In2AlPAs2 in P3m1, neutral In-on-As antisite (site 2 of 4), 48-atom cell by AM05 (remark: doubtful) → total spin moment per cell 0.083 Bohr magnetons
Al3Ga5P5As3 in Pm, Ga_As^{0} defect (site 1 of 3), 32-atom cell by LDA (remark: doubtful) → total spin moment per cell 0.000 Bohr magnetons
Sn2Zn3CdO8 in R-3m, V_Sn^{0} defect, 28-atom cell by r2SCAN+D3(BJ) → total spin moment per cell 4 Bohr magnetons, highest spin magnetic moment among all atomic sites 0.763 Bohr magnetons
pseudo-hollandite Cr5TlSe8, Se_Cr^{0} defect (site 1 of 3), 28-atom cell by r2SCAN+rVV10 → total spin moment per cell 28 Bohr magnetons, highest spin magnetic moment among all atomic sites 3.137 Bohr magnetons
orthorhombic perovskite CrScO3, V_Sc^{0} defect, 40-atom cell by r²SCAN (remark: not the ground state) → total spin moment per cell 21 Bohr magnetons, highest spin magnetic moment among all atomic sites 2.312 Bohr magnetons
cation-ordered rocksalt NbLi3O4, Ni_Li defect, 1 in 12 by GGA-PBEsol → total spin moment per cell 1 Bohr magnetons, highest spin magnetic moment among all atomic sites 0.893 Bohr magnetons
RuLa2SrO6 in R-3, Sr_La^{0} defect, 30-atom cell by r²SCAN → total spin moment per cell 7 Bohr magnetons, highest spin magnetic moment among all atomic sites 1.751 Bohr magnetons
WCl4 in C2/m, Te_Cl defect (site 1 of 3), 1 in 24 by LDA (remark: doubtful: the moment doesn't fit the electron count, so bands are partly filled on this k-mesh) → total spin moment per cell 0.778 Bohr magnetons, highest spin magnetic moment among all atomic sites 0.198 Bohr magnetons